diamond-cubic germanium, nearest-neighbor S_{Ge}–Sn_{Ge} pair, at the measured lattice, charge +2, atom: Ge with 3 Ge at 2.45 to 2.46 Å and 1 S at 2.50 Å, 2.5 Å from the defect by r²SCAN ΔSCF (remark: such values missed their lab check; one k-point can split like atoms by about 0.3 eV; less sure, as charge may have moved towards the hole) -> ΔBE(Ge 2p) vs. defect-free bulk 0.96 eV, final-state term of the Ge 2p CLS (referenced to the defect-free bulk) -0.08 eV
A-type lanthanum sesquioxide, nearest-neighbor F_{O}–Ge_{La} pair, charge 0, on the O site with 4 La at 2.37 to 2.45 Å, atom: Ge with 3 O at 1.91 to 2.06 Å, part of the defect by PBEsol ΔSCF on r²SCAN geometries (remark: such values missed their lab check) -> Ge 2p core-level binding energy shift relative to substitutional Ge on the La site in charge state +1 -1.13 eV
SiO2/Si0.75Ge0.25(001) strained to Si, Ge atom (bonded to 3 Si at 2.39 to 2.47 Å; 2.1 Å from the defect's centre; 7.4 Å into the Si0.75Ge0.25 from the interface) at a Ge vacancy (charge -1; spin moment 1 μB; 6.3 Å into the Si0.75Ge0.25 from the interface) in a stack by r²SCAN ΔSCF on HSE06 geometries (remark: atoms' shifts narrowly missed their lab check; one small model of the interface; the alloy is an ordered stand-in; the mean of any spin-split line) -> Ge 2p core-level shift relative to the same atom in the defect-free structure -0.85 eV
coherent Si0.5Ge0.5/Si(001) heterostructure with Si0.5Ge0.5 strained to the substrate, Ge atom (bonded to 3 Si at 2.40 to 2.47 Å; 2.1 Å from the defect's centre; 2.0 Å into the Si0.5Ge0.5 from the interface) at a Si vacancy (charge -1; spin moment 1 μB; 0.7 Å into the Si0.5Ge0.5 from the interface) in a stack by r²SCAN ΔSCF on HSE06 geometries (remark: atoms' shifts narrowly missed their lab check; one small model of the interface; the mean of any spin-split line; includes a move of the unpaired electrons, which photoemission may not show) -> shift in the germanium 2p core-electron binding energy from its mean inside the pristine Si0.5Ge0.5 -0.84 eV